Relaxed structures from a DFT study of these cases:
- a 2-atom Sn cluster on bare TiC(100)
- a single Sn adatom on bare TiC(100)
- a 3-atom Sn cluster on bare TiC(100)
- a 4-atom Sn cluster on bare TiC(100)
- a 5-atom Sn cluster on bare TiC(100)
- a 6-atom Sn cluster on bare TiC(100)

They can include metastable forms and reference structures, such as a clean host or a free molecule. Learned potentials proposed many of the starting structures, and made any amorphous part.

A slab (C52Sn6Ti52), relaxed in RPBE with the first 52 atoms held:
110
Lattice="11.0156 0 0 0 11.0156 0 0 0 25" pbc="T T F"
C 0 0 2
Ti 2.118 0.424 2
C 4.237 0.847 2
Ti 6.355 1.271 2
C 8.474 1.695 2
Ti 10.592 2.118 2
C 1.695 2.542 2
Ti 3.813 2.966 2
C 5.932 3.389 2
Ti 8.05 3.813 2
C 10.168 4.237 2
Ti 1.271 4.66 2
C 3.389 5.084 2
Ti 5.508 5.508 2
C 7.626 5.932 2
Ti 9.745 6.355 2
C 0.847 6.779 2
Ti 2.966 7.202 2
C 5.084 7.626 2
Ti 7.202 8.05 2
C 9.321 8.474 2
Ti 0.424 8.897 2
C 2.542 9.321 2
Ti 4.66 9.745 2
C 6.779 10.168 2
Ti 8.897 10.592 2
Ti 0 0 4.16
C 2.118 0.424 4.16
Ti 4.237 0.847 4.16
C 6.355 1.271 4.16
Ti 8.474 1.695 4.16
C 10.592 2.118 4.16
Ti 1.695 2.542 4.16
C 3.813 2.966 4.16
Ti 5.932 3.389 4.16
C 8.05 3.813 4.16
Ti 10.168 4.237 4.16
C 1.271 4.66 4.16
Ti 3.389 5.084 4.16
C 5.508 5.508 4.16
Ti 7.626 5.932 4.16
C 9.745 6.355 4.16
Ti 0.847 6.779 4.16
C 2.966 7.202 4.16
Ti 5.084 7.626 4.16
C 7.202 8.05 4.16
Ti 9.321 8.474 4.16
C 0.424 8.897 4.16
Ti 2.542 9.321 4.16
C 4.66 9.745 4.16
Ti 6.779 10.168 4.16
C 8.897 10.592 4.16
Ti 2.114 0.427 6.342
Ti 6.355 1.27 6.313
C 8.477 1.697 6.346
Ti 10.591 2.127 6.345
Ti 3.81 2.97 6.333
Ti 8.05 3.816 6.311
Ti 1.268 4.657 6.344
Ti 5.51 5.506 6.319
C 7.622 5.933 6.337
Ti 9.743 6.36 6.313
Ti 2.968 7.203 6.321
Ti 7.203 8.047 6.312
C 9.323 8.473 6.336
Ti 0.422 8.897 6.314
Ti 4.663 9.737 6.322
C 6.78 10.165 6.343
Ti 8.898 10.591 6.311
C 0.002 0.003 6.364
C 4.236 0.847 6.36
C 1.696 2.547 6.388
C 5.928 3.391 6.352
C 10.167 4.238 6.354
C 3.387 5.08 6.372
C 0.847 6.778 6.351
C 5.085 7.63 6.353
C 2.545 9.322 6.362
Ti 4.263 0.843 8.438
Ti 8.448 1.687 8.44
Ti 7.622 5.941 8.435
Ti 0.836 6.807 8.448
Ti 9.314 8.469 8.435
Ti 6.819 10.163 8.43
C 6.391 1.268 8.543
Ti 1.692 2.551 8.541
Ti 5.961 3.398 8.455
Ti 10.12 4.274 8.459
Ti 3.409 5.118 8.465
Ti 5.1 7.605 8.452
Ti 2.528 9.287 8.464
C 8.892 10.574 8.546
Ti 10.983 10.988 8.458
C 2.105 0.424 8.571
C 10.581 2.113 8.582
C 3.829 2.964 8.63
C 8.033 3.831 8.556
C 1.28 4.673 8.592
C 5.514 5.525 8.566
C 9.723 6.367 8.552
C 2.969 7.202 8.565
C 7.215 8.044 8.556
C 0.411 8.882 8.563
C 4.672 9.738 8.598
Sn 2.12 0.159 10.853
Sn 10.156 2.341 10.871
Sn 4.299 2.612 10.921
Sn 0.867 4.894 10.866
Sn 4.846 10.008 10.867
Sn 1.778 2.555 12.583

A slab (C52Sn6Ti52), relaxed in PBEsol with the first 52 atoms held:
110
Lattice="11.0156 0 0 0 11.0156 0 0 0 25" pbc="T T F"
C 0 0 2
Ti 2.118 0.424 2
C 4.237 0.847 2
Ti 6.355 1.271 2
C 8.474 1.695 2
Ti 10.592 2.118 2
C 1.695 2.542 2
Ti 3.813 2.966 2
C 5.932 3.389 2
Ti 8.05 3.813 2
C 10.168 4.237 2
Ti 1.271 4.66 2
C 3.389 5.084 2
Ti 5.508 5.508 2
C 7.626 5.932 2
Ti 9.745 6.355 2
C 0.847 6.779 2
Ti 2.966 7.202 2
C 5.084 7.626 2
Ti 7.202 8.05 2
C 9.321 8.474 2
Ti 0.424 8.897 2
C 2.542 9.321 2
Ti 4.66 9.745 2
C 6.779 10.168 2
Ti 8.897 10.592 2
Ti 0 0 4.16
C 2.118 0.424 4.16
Ti 4.237 0.847 4.16
C 6.355 1.271 4.16
Ti 8.474 1.695 4.16
C 10.592 2.118 4.16
Ti 1.695 2.542 4.16
C 3.813 2.966 4.16
Ti 5.932 3.389 4.16
C 8.05 3.813 4.16
Ti 10.168 4.237 4.16
C 1.271 4.66 4.16
Ti 3.389 5.084 4.16
C 5.508 5.508 4.16
Ti 7.626 5.932 4.16
C 9.745 6.355 4.16
Ti 0.847 6.779 4.16
C 2.966 7.202 4.16
Ti 5.084 7.626 4.16
C 7.202 8.05 4.16
Ti 9.321 8.474 4.16
C 0.424 8.897 4.16
Ti 2.542 9.321 4.16
C 4.66 9.745 4.16
Ti 6.779 10.168 4.16
C 8.897 10.592 4.16
C 0.001 0.001 6.31
Ti 2.113 0.425 6.289
C 4.239 0.847 6.299
Ti 6.359 1.27 6.266
C 8.476 1.697 6.296
Ti 10.59 2.127 6.295
C 1.695 2.547 6.323
Ti 3.81 2.971 6.287
C 5.93 3.391 6.3
Ti 8.049 3.817 6.265
C 10.164 4.239 6.297
Ti 1.268 4.658 6.293
C 3.388 5.082 6.316
Ti 5.512 5.506 6.272
C 7.621 5.934 6.287
Ti 9.742 6.362 6.266
C 0.846 6.779 6.299
Ti 2.968 7.202 6.272
C 5.085 7.628 6.3
Ti 7.204 8.047 6.267
C 9.322 8.473 6.287
Ti 0.421 8.897 6.267
C 2.544 9.319 6.305
Ti 4.665 9.735 6.277
C 6.782 10.165 6.292
Ti 8.897 10.59 6.266
Ti 4.264 0.842 8.329
Ti 7.622 5.942 8.344
Ti 9.314 8.47 8.346
Ti 6.818 10.165 8.343
C 2.108 0.422 8.442
C 6.392 1.269 8.447
Ti 8.449 1.688 8.353
Ti 1.691 2.549 8.428
Ti 5.962 3.397 8.364
Ti 10.118 4.277 8.355
Ti 3.408 5.119 8.368
Ti 0.836 6.807 8.355
Ti 5.099 7.605 8.36
Ti 2.528 9.286 8.363
C 8.894 10.574 8.447
Ti 10.986 10.987 8.363
C 10.588 2.112 8.454
C 3.824 2.963 8.487
C 8.032 3.833 8.452
C 1.28 4.67 8.458
C 5.513 5.526 8.462
C 9.723 6.367 8.451
C 2.967 7.201 8.461
C 7.215 8.044 8.454
C 0.412 8.881 8.457
C 4.67 9.739 8.461
Sn 2.182 0.174 10.657
Sn 10.205 2.341 10.67
Sn 4.231 2.669 10.708
Sn 0.917 4.861 10.666
Sn 4.836 9.982 10.673
Sn 1.741 2.521 12.314
